DFT results

We ran r2SCAN + T-matrix and Boltzmann transport on Sc on the C site in 4H-carborundum (4H, C(h) site, q = +1, Sc off-site in an interstitial-vacancy-like geometry, no phonon-carrier scattering, isotropic average) (remark: this method missed its lab check on dopants that give free carriers; the defect's scattering is probably a little low) and found that its threshold defect concentration (lowering the lattice thermal conductivity at 300 K by 10%) is 3.2e+18 cm⁻³ and its threshold defect concentration (lowering the lattice thermal conductivity at 300 K by 50%) is 5.4e+19 cm⁻³. When P on O's site in ZnInGaO4 (R3m) (ordered model, (3 Ga + 1 Zn)-coordinated O site, charge +1, P relaxed off the site, no free-carrier scattering, averaged over directions) is calculated with PBEsol (partly with r2SCAN force constants) + T-matrix and Boltzmann transport (remark: the same calculation in r2SCAN missed its lab check on dopants that give free carriers; the defect's scattering is probably a little low; the real, disordered material conducts heat much less well), the threshold defect concentration (lowering the lattice thermal conductivity at 300 K by 10%) is 2.7e+19 cm⁻³ and the threshold defect concentration (lowering the lattice thermal conductivity at 300 K by 50%) is 5.3e+20 cm⁻³. We ran HSE06 (partly with r2SCAN force constants) + T-matrix and Boltzmann transport on C on the Al site in aluminium arsenide (defect charge -1, carrier-phonon scattering not included) (remark: the same calculation in r2SCAN missed its lab check on dopants that give free carriers; the defect's scattering is probably a little low; from a small supercell, whose images affect the defect strongly; the force constants are rough) and found that its threshold defect concentration (lowering the lattice thermal conductivity at 300 K by 10%) is 4.9e+18 cm⁻³ and its threshold defect concentration (lowering the lattice thermal conductivity at 300 K by 50%) is 6.2e+19 cm⁻³. When Na on the Ga site in gallium(III) phosphide (defect charge -2, carrier-phonon scattering not included) is calculated with PBEsol (partly with r2SCAN force constants) + T-matrix and Boltzmann transport (remark: the same calculation in r2SCAN missed its lab check on dopants that give free carriers; the defect's scattering is probably a little low), the threshold defect concentration (lowering the lattice thermal conductivity at 300 K by 10%) is 8.8e+17 cm⁻³ and the threshold defect concentration (lowering the lattice thermal conductivity at 300 K by 50%) is 2.4e+19 cm⁻³. We ran r2SCAN + T-matrix and Boltzmann transport on Te at a substitutional site in elemental silicon (defect charge +2, carrier-phonon scattering not included) (remark: this method missed its lab check on dopants that give free carriers) and found that its threshold defect concentration (lowering the lattice thermal conductivity at 300 K by 10%) is 2.9e+18 cm⁻³ and its threshold defect concentration (lowering the lattice thermal conductivity at 300 K by 50%) is 6.3e+19 cm⁻³. When Mo at a substitutional site in germanium (uncharged, 2 unpaired e⁻) is calculated with r2SCAN + T-matrix and Boltzmann transport (remark: this method missed its lab check; leaves out scattering by the defect's spin or reorientation), the threshold defect concentration (lowering the lattice thermal conductivity at 300 K by 10%) is 1.5e+19 cm⁻³ and the threshold defect concentration (lowering the lattice thermal conductivity at 300 K by 50%) is 3.2e+20 cm⁻³. We ran HSE06 (partly with r2SCAN force constants) + T-matrix and Boltzmann transport on Sn on B's site in BN (F-43m) (charge +1, no free-carrier scattering) (remark: the same calculation in r2SCAN missed its lab check on dopants that give free carriers; the defect's scattering is probably a little low; from a small supercell, whose images affect the defect strongly) and found that its threshold defect concentration (lowering the lattice thermal conductivity at 300 K by 10%) is 2.4e+18 cm⁻³ and its threshold defect concentration (lowering the lattice thermal conductivity at 300 K by 50%) is 4.6e+19 cm⁻³. When interstitial H in C (Fd-3m) (charge -1, no free-carrier scattering) is calculated with r2SCAN + T-matrix and Boltzmann transport (remark: this method missed its lab check on dopants that give free carriers), the threshold defect concentration (lowering the lattice thermal conductivity at 300 K by 10%) is 5.2e+18 cm⁻³ and the threshold defect concentration (lowering the lattice thermal conductivity at 300 K by 50%) is 7.9e+19 cm⁻³. We ran PBEsol (partly with r2SCAN force constants) + T-matrix and Boltzmann transport on Ge on the Ga site in α-gallia (defects of charge +1, no scattering by free electrons or holes, mean over crystal directions) (remark: the same calculation in r2SCAN missed its lab check on dopants that give free carriers; the defect's scattering is probably a little low) and found that its threshold defect concentration (lowering the lattice thermal conductivity at 300 K by 10%) is 8.2e+20 cm⁻³. When an interstitial Fe atom in gallium(III) arsenide (q = +1, 2S = 3, no scattering by free electrons or holes) is calculated with PBEsol (partly with r2SCAN force constants) + T-matrix and Boltzmann transport (remark: the same calculation in r2SCAN missed its lab check on dopants that give free carriers; the defect's scattering is probably a little low; leaves out scattering by the defect's spin or reorientation; rough, as an atom is too loosely held to be harmonic; sensitive to a small gap between the defect's levels), the threshold defect concentration (lowering the lattice thermal conductivity at 300 K by 10%) is 4.6e+18 cm⁻³ and the threshold defect concentration (lowering the lattice thermal conductivity at 300 K by 50%) is 9.3e+19 cm⁻³. We ran r2SCAN + T-matrix and Boltzmann transport on Ru on the In site in indium(III) phosphide (defect charge +1, carrier-phonon scattering not included) (remark: this method missed its lab check on dopants that give free carriers; the defect's scattering is probably a little low) and found that its threshold defect concentration (lowering the lattice thermal conductivity at 300 K by 10%) is 7.9e+18 cm⁻³ and its threshold defect concentration (lowering the lattice thermal conductivity at 300 K by 50%) is 1.2e+20 cm⁻³. We ran r2SCAN + T-matrix and Boltzmann transport on Mg on the Hf site in monoclinic hafnium dioxide (defects of charge -2, no scattering by free electrons or holes, mean over crystal directions) (remark: this method missed its lab check on dopants that give free carriers; the defect's scattering is probably a little low; the host's anharmonic force constants fit less well than usual) and found that its threshold defect concentration (lowering the lattice thermal conductivity at 300 K by 10%) is 5.4e+19 cm⁻³ and its threshold defect concentration (lowering the lattice thermal conductivity at 300 K by 50%) is 7.8e+20 cm⁻³. When Ga on Ge's site in zinc-blende GeSi (F-43m) (ordered model, charge -1, no free-carrier scattering) is calculated with r2SCAN + T-matrix and Boltzmann transport (remark: this method missed its lab check on dopants that give free carriers; the real, disordered material conducts heat much less well), the threshold defect concentration (lowering the lattice thermal conductivity at 300 K by 10%) is 1e+20 cm⁻³. When Ga on B's site in cubic BAs (F-43m) (neutral) is calculated with HSE06 (partly with r2SCAN force constants) + T-matrix and Boltzmann transport (remark: the same calculation in r2SCAN missed its lab check), the threshold defect concentration (lowering the lattice thermal conductivity at 300 K by 10%) is 5.1e+17 cm⁻³ and the threshold defect concentration (lowering the lattice thermal conductivity at 300 K by 50%) is 5.7e+18 cm⁻³. When Zr on the Zn site in zinc(II) oxide (defects of charge +2, no scattering by free electrons or holes, mean over crystal directions) is calculated with r2SCAN + T-matrix and Boltzmann transport (remark: this method missed its lab check on dopants that give free carriers; the defect's scattering is probably a little low; the change in the bonds probably reaches beyond the atoms calculated), the threshold defect concentration (lowering the lattice thermal conductivity at 300 K by 10%) is 8.9e+18 cm⁻³ and the threshold defect concentration (lowering the lattice thermal conductivity at 300 K by 50%) is 1.9e+20 cm⁻³. We ran HSE06 (partly with r2SCAN force constants) + T-matrix and Boltzmann transport on an interstitial O atom in aluminium nitride (defects of charge -2, no scattering by free electrons or holes, mean over crystal directions) (remark: the same calculation in r2SCAN missed its lab check on dopants that give free carriers; the defect's scattering is probably a little low) and found that its threshold defect concentration (lowering the lattice thermal conductivity at 300 K by 10%) is 3e+18 cm⁻³ and its threshold defect concentration (lowering the lattice thermal conductivity at 300 K by 50%) is 4.3e+19 cm⁻³. When an interstitial Na atom in zinc-blende boron monophosphide (F-43m, cubic) (defect charge +1, carrier-phonon scattering not included) is calculated with PBEsol (partly with r2SCAN force constants) + T-matrix and Boltzmann transport (remark: the same calculation in r2SCAN missed its lab check on dopants that give free carriers), the threshold defect concentration (lowering the lattice thermal conductivity at 300 K by 10%) is 6.5e+18 cm⁻³ and the threshold defect concentration (lowering the lattice thermal conductivity at 300 K by 50%) is 9.5e+19 cm⁻³. When Rh on the Ga site in gallium(III) nitride (defects of charge +2, no scattering by free electrons or holes, mean over crystal directions) is calculated with r2SCAN + T-matrix and Boltzmann transport (remark: this method missed its lab check on dopants that give free carriers; the defect's scattering is probably a little low), the threshold defect concentration (lowering the lattice thermal conductivity at 300 K by 10%) is 7.6e+18 cm⁻³ and the threshold defect concentration (lowering the lattice thermal conductivity at 300 K by 50%) is 1.3e+20 cm⁻³. When an interstitial Mg atom in α-aluminium oxide (R-3c, rhombohedral) (defects of charge +2, no scattering by free electrons or holes, mean over crystal directions) is calculated with r2SCAN + T-matrix and Boltzmann transport (remark: this method missed its lab check on dopants that give free carriers; the defect's scattering is probably a little low), the threshold defect concentration (lowering the lattice thermal conductivity at 300 K by 10%) is 4.5e+19 cm⁻³ and the threshold defect concentration (lowering the lattice thermal conductivity at 300 K by 50%) is 8.9e+20 cm⁻³. We ran PBEsol (partly with r2SCAN force constants) + T-matrix and Boltzmann transport on Zn on the Sn site in tetragonal rutile stannic oxide (defects of charge -2, no scattering by free electrons or holes, mean over crystal directions) (remark: the same calculation in r2SCAN missed its lab check on dopants that give free carriers; the defect's scattering is probably a little low; the change in the bonds probably reaches beyond the atoms calculated) and found that its threshold defect concentration (lowering the lattice thermal conductivity at 300 K by 10%) is 5.6e+19 cm⁻³ and its threshold defect concentration (lowering the lattice thermal conductivity at 300 K by 50%) is 7.6e+20 cm⁻³. We ran PBEsol (partly with r2SCAN force constants) + T-matrix and Boltzmann transport on B on Be's site in wurtzite BeO (P63mc) (charge +1, no free-carrier scattering, averaged over directions) (remark: the same calculation in r2SCAN missed its lab check on dopants that give free carriers; the defect's scattering is probably a little low) and found that its threshold defect concentration (lowering the lattice thermal conductivity at 300 K by 10%) is 2.5e+19 cm⁻³ and its threshold defect concentration (lowering the lattice thermal conductivity at 300 K by 50%) is 4.6e+20 cm⁻³.